hydroxylated α-Al₂O₃(0001) with 15.3 bridge-bonded OH per nm², in which 10.2 OH per nm² have been substituted by Br, surface unit cell of 1.37 nm² | r2SCAN+rVV10 (remark: a rebuilt layer, which a real surface needn't reach) | mean length of the Br-Al bonds formed by added Br with Al coordination number 1: 2.268 Å